| crystal | symmetry | case | method | result |
|---|---|---|---|---|
| CoAl6 | C2/c | - | r2SCAN meta-GGA | shear modulus 44 GPa; Young's modulus 118 GPa |
| PbCa2N | P63/mmc | spin polarization neglected | r2SCAN meta-GGA | volume 23.1 Å³/atom |
| Sc2ZnO4 | Fd-3m | (100) facet | band alignment in G0W0 (on r2SCAN's bands) | ionisation energy by G0W0 7.21 eV; electron affinity by G0W0 at the most stable face 1.60 eV |
| Ga3Co12Ge | R-3m | - | r2SCAN meta-GGA | formation energy -0.07 eV/atom |